Calculated properties

* ZnCdC2N4 in R-3m, 1/1 SL: DFT-PBEsol compression modulus 108 GPa
* SiGeS4 in P-3m1, 1 + 1 superlattice: DFT (LDA) compression modulus 47 GPa
* MnCoFe2 in P4/mmm, 1/1 SL: MEAM (force field) compression modulus 181 GPa
* MoWPt4Co2 in C2/m, 2 + 2 superlattice: SevenNet-l3i5 (machine-learned potential) compression modulus 244 GPa
* La2ScGaC in P4/mmm: PET-OMAD-S (machine-learned potential) compression modulus 66 GPa
* Ti4WRu3 in P4/mmm: DFT-PBEsol compression modulus 226 GPa
* WNi2 in Cmcm: SevenNet-0 (machine-learned potential) compression modulus 280 GPa
* Sr2AlInBi4 in Pmma, 2 + 2 superlattice: PET-MAD-S 1.6 (machine-learned potential) compression modulus 35 GPa
* LuVCo4 in F-43m: MACE-MPA-0 (machine-learned potential) compression modulus 106 GPa
* silver indium selenide in Pmn21: PET-OMat-S (machine-learned potential) compression modulus 41 GPa [expt.: AgInSe2 (chalcopyrite, I-42d): bulk modulus = 42 GPa]
* Zr6Al2BC in R-3m, 2 + 2 superlattice: PET-OMat-S (machine-learned potential) compression modulus 124 GPa
* HfFeIrAl in F-43m: PET-OMat-S (machine-learned potential) compression modulus 195 GPa
* HfZrTiAlN in Amm2, 1/1 SL: PET-OMat-S (machine-learned potential) compression modulus 135 GPa
* Rb2Zn2AsP in P-6m2, 1 + 1 superlattice: PET-MAD-S 1.6+D3(BJ) (machine-learned potential) compression modulus 39 GPa
* Sr2SiGeO6 in P4/mmm, 1/1 SL: rigid-ion Morse (force field) compression modulus 208 GPa
* W in Im-3m: WC compression modulus 334 GPa [expt.: bulk modulus = 307 GPa]
* Rh2Ag in P-3m1: DFT (r2SCAN) compression modulus 195 GPa
* HfNiGe in P-6m2: PET-OMat-S (machine-learned potential) compression modulus 148 GPa
* CdNiSn2N4 in I-4, 1/1 SL: SevenNet-l3i5 (machine-learned potential) compression modulus 129 GPa
* CdTiAlGa in Pmmm, 3/3 SL: MACE-MPA-0 (machine-learned potential) compression modulus 99 GPa
* Ta5Nb5Ru2 in P2/m, 1 + 1 superlattice: PET-OMAD-S (machine-learned potential) compression modulus 188 GPa
* InAu2Bi in Amm2: PET-OMAD-S (machine-learned potential) compression modulus 82 GPa
* AlGaSSe2 in Imm2, 1/1 SL: PET-OMat-S (machine-learned potential) compression modulus 27 GPa
* Cr2Ir2CoNi in Pm, 1 + 1 superlattice: MACE-MPA-0 (machine-learned potential) compression modulus 245 GPa
* Hf2Zr2RuRh3 in Cm, 2/2 SL: PET-OMat-S (machine-learned potential) compression modulus 172 GPa
* Ba4Hg3Ga in Pmm2: PET-OMat-S (machine-learned potential) compression modulus 21 GPa
* CaPb2Se3 in Immm: SevenNet-0 (machine-learned potential) compression modulus 44 GPa
* Sr3Pb3Sn2O2 in R-3m, 1 + 1 superlattice: DFT-PBEsol compression modulus 52 GPa
* CuHg2GaSe2S2 in Cm, 2 + 2 superlattice: SevenNet-0 (machine-learned potential) compression modulus 52 GPa
* OsRuN4 in P2/m, 1/1 SL: hybrid DFT (HSE06) compression modulus 369 GPa
* ordered Sc0.5In0.5N in Cmmm, 1/1 SL: PET-OMat-S (machine-learned potential) compression modulus 119 GPa
* V2SiGeO4 in R-3m, 1/1 SL: PET-OMat-S (machine-learned potential) (remark: doubtful: it relaxed to a cell whose proportions differ from the given one's by over 8%) compression modulus 125 GPa